Computed values

1. Si(111) with every top Si atom bearing a single F, etch step F2(g) → F (on a further Si) + F (on its neighbour Si and a further Si), with the surface's Si-Si parted (the first reaction of F2 near the Si-Si back bond of (*Si)3SiF), 1.15 nm² surface cell: transition-state theory on HSE06-D3(BJ)//r2SCAN+rVV10 (remark: r2SCAN+rVV10 missed its lab check on barriers; another bond may react more easily) log10 of the rate of crossing the barrier in s⁻¹ (from the gas at 1 Torr, per free site, 25 °C) -3.2, log10 of the rate of crossing the barrier in s⁻¹ (from the gas at 1 Torr, per free site, 250 °C) -0.4, log10 of the rate of crossing the barrier in s⁻¹ (from the gas at 1 Torr, per free site, 600 °C) 1.2
2. (101) surface of α-cristobalite SiO<sub>2</sub> with a single-silanol density of 4.9 nm⁻², etch step (*O)SiF3 + SF4(g) → *OSF3 + SiF4(g) (SF4 breaking the last Si-O back bond; once the site has reacted with 2 HF), 1.63 nm² surface cell: transition-state theory on RPBE//r2SCAN+rVV10 (remark: r2SCAN+rVV10 missed its lab check on barriers) log10 of the rate of crossing the barrier in s⁻¹ (from the gas at 1 Torr, per free site, 25 °C) -33.7, log10 of the rate of crossing the barrier in s⁻¹ (from the gas at 1 Torr, per free site, 250 °C) -19.8, log10 of the rate of crossing the barrier in s⁻¹ (from the gas at 1 Torr, per free site, 600 °C) -12.2